DFT-LDA gives the (100) facet of Mo₅V (Cmmm, #65) (8.8 Å film) (remark: doubtful) a density of states within about 0.2 eV of the Fermi level of 0.823 states/eV per atom. HSE06+D3(BJ) gives sulfur-site chlorine (ClS) (site 2 of 3) in PdTa₂S₆ (C2/m, #12) (1 in 18) a density of states within about 0.4 eV of the Fermi level of 0.115 states/eV per atom. r2SCAN-L gives sulfur-site antimony (SbS) (site 2 of 2) in SeS (P2₁2₁2₁, #19) (1 in 16) (remark: doubtful: it includes the strain energy of another functional's geometry) a substitution energy of 0.3 eV. r²SCAN gives the (010) facet of OsPuB₄ (Cmmm, #65) (9.4 Å film) (remark: not the ground state) a work function of 3.0 eV. HISS predicts that Ru₂ZrSi₂ (I4/mmm, #139) has an elastic constant C33 of 367.8 GPa, an elastic constant C44 of 89.18 GPa, a Poisson's ratio (Hill average) of 0.289, a longitudinal speed of sound in a polycrystal of 6.918 km/s, a transverse speed of sound in a polycrystal of 3.765 km/s and an elastic Debye temperature of 505.2 K. HSE predicts that the (112̄0) facet of BiSr₂I (R3̄m, #166) (9.7 Å film) has a theoretical band gap of 1.3 eV. HSE gives Ag₂YLa (Fm3̄m, #225) a theoretical band gap of 0.0 eV. r²SCAN predicts that a neutral tin-site vacancy (VSn) (14-fold site) in martensitic SnCo₂Nb (32-atom cell) has a density of states within about 0.4 eV of the Fermi level of 0.274 states/eV per atom, a spin polarisation near the Fermi level of 78.99 %, a net spin moment of the cell of 19.96 μB and a largest spin moment on one atom of 1.407 μB. r²SCAN gives Cd₃PbSe₄ (Pm, #6) an energy of formation of -0.7 eV per atom. r²SCAN gives the (101̄1) facet of Al₂Zn₂Pd₃ (R3̄m, #166) (10.8 Å film) a density of states within about 0.2 eV of the Fermi level of 0.326 states/eV per atom. HSE predicts that a (100) surface slab of NiSr₂O₃Cl (about 8 Å thick, with Co for the outermost Ni) has a net moment of 0.4 μB per atom. HSE gives a neutral Cr interstitial in LiSrCrF6 (P312) (27-atom cell) a theoretical gap between filled and empty levels of 1.297 eV, a net spin moment of the cell of 15 μB and a largest spin moment on one atom of 3.659 μB. HSE gives Ge5Si2 (Cm) a theoretical widest gap near the Fermi level of 0.995 eV and a theoretical gap between filled and empty levels of 0.995 eV. SevenNet-0 (machine-learned potential) predicts that the (11-20) surface of Ru2CoNi2Al3 (R3m) (4.1 Å film) has a surface energy of 1.9 J/m². r²SCAN gives In₄Cu₄Se₇S (Imm2, #44) an energy of formation of -0.6 eV per atom. PBEsol+D3(BJ) predicts that K₂SBr₆ (Fm3̄m, #225) has an energy of formation of -1.3 eV per atom.